When Al5P3Sb2 [R3m, #160] is calculated with DFT-HSE06, the calculated lowest direct band-gap energy E_dir is 1.230 eV.